{"compound": "single layer of NbOI2-type NbOCl2", "system": "+4% strain along the halogen-bridge axis with the chain axis fixed, relaxed starting from the polar phase", "method": "r2SCAN meta-GGA", "remark": "not checked against measurements", "2D stress along the metal-oxygen chain axis (positive if tensile) [N/m]": 0.26, "2D stress along the halogen-bridged axis (positive if tensile) [N/m]": 2.73}